First-principles data

bare Si0.5Ge0.5(100), with buckled dimers (p(2×2)) versus amorphous SiO2 with 4.1 OH per nm², initial uptake of SiCl4 with no inhibitor, gas-phase precursor at a pressure of 10 Pa; transition-state theory on optB88-vdW//r²SCAN+rVV10 (no better than guessing on published processes) (remark: r2SCAN+rVV10 missed its lab check on sticking probabilities; first steps on ideal surfaces, not a film's selectivity; one patch of a glass that a learned potential made; the reference surface relaxed to a lower form; the slab has a lower form; this approach missed its lab check on selectivity; uptake on bare SiGe is rough); log10 of the uptake rate on bare SiGe over that on SiO2 (400 °C): 5.4